{"formula": "hexagonal Y10In3Te3", "sg": "P-62m", "case": "Br_Te center, 1 of 6 replaced", "xc": "LDA", "remark": "doubtful: it includes the strain energy of another functional's geometry", "ΔE_sub [eV]": 0.69}
{"formula": "orthorhombic Ti4N", "sg": "Cmmm", "case": "As_N center, 1 of 6 replaced", "xc": "SOGGA", "remark": "doubtful: it includes the strain energy of another functional's geometry", "ΔE_sub [eV]": 4.61}
{"formula": "trigonal ordered Hf0.25Zr0.75Sb0.5As0.5", "sg": "P3m1", "case": "Ge_As center (next to 6 Zr), 1 of 8 replaced", "xc": "HSE06", "ΔE_sub [eV]": 0.96}
{"formula": "tetragonal Mg4AuCu", "sg": "I422", "case": "Ag_Cu center, 1 of 4 replaced", "xc": "r2SCAN+rVV10", "ΔE_sub [eV]": -0.07}
{"formula": "β1-Ni3Si", "case": "Zn_Ni center, 1 of 24 replaced", "xc": "PET-OMat-S (machine-learned potential)", "ΔE_sub [eV]": 0.44}
{"formula": "orthorhombic Zr2Pt2AlBi", "sg": "Fdd2", "case": "Au_Pt center, 1 of 8 replaced", "xc": "r2SCAN", "ΔE_sub [eV]": 2.21}
{"formula": "hexagonal ordered Ti2Sn0.5Si0.5N", "sg": "P-6m2", "case": "Cl_N center, 1 of 8 replaced", "xc": "HSE06", "ΔE_sub [eV]": 4.46}
{"formula": "monoclinic Sc4BiSe2", "sg": "P2_1/m", "case": "Sb_Bi center, 1 of 4 replaced", "xc": "optB88-vdW", "remark": "doubtful: it includes the strain energy of another functional's geometry", "ΔE_sub [eV]": -0.63}
{"formula": "monoclinic SnGe2Si9", "sg": "Cm", "case": "Pb_Sn center, 1 of 4 replaced", "xc": "r2SCAN", "ΔE_sub [eV]": 0.68}
{"formula": "tetragonal AgGa6", "sg": "P4/mmm", "case": "Al_Ga center (12-fold site), 1 of 24 replaced", "xc": "HSE06", "ΔE_sub [eV]": -0.05}
{"formula": "Fe2Co5Ge", "sg": "Pbam", "case": "Si substituting for Ge, 1 in 4", "xc": "HSE06", "remark": "doubtful: the cell isn't fully relaxed", "ΔE_sub [eV]": -0.64}
{"formula": "Cd4GeSe6", "sg": "Cc", "case": "In substituting for Cd (site 2 of 4), 1 in 16", "xc": "PET-OMat-S (machine-learned potential)", "ΔE_sub [eV]": 0.26}